DFT-PBE predicts that an ultrathin sheet of Fe2PCl has an electronic density of states near the Fermi level (within about 0.2 eV) of 0.640 states/eV per atom, a spin polarisation near the Fermi level of 1.73 % and a largest local spin magnetic moment μ_spin of 2.338 μ_B.
DFT-PBE gives trigonal Co3Ni2Ru (P-3m1) an electronic density of states near the Fermi level (within about 0.2 eV) of 1.291 states/eV per atom, a spin polarisation near the Fermi level of -44.97 % and a largest local spin magnetic moment μ_spin of 1.814 μ_B.
rSCAN predicts that orthorhombic HfZr2VN4 (Pmm2) has an electronic density of states near the Fermi level (within about 0.2 eV) of 0.339 states/eV per atom, a spin polarisation near the Fermi level of 15.97 % and a largest local spin magnetic moment μ_spin of 1.984 μ_B.
DFT-PBE gives tetragonal CsCeO2 (P4/mmm) (uniaxial strain ε = -1% along [001]) (remark: doubtful) an electronic density of states near the Fermi level (within about 0.2 eV) of 0.867 states/eV per atom and a spin polarisation near the Fermi level of 82.62 %.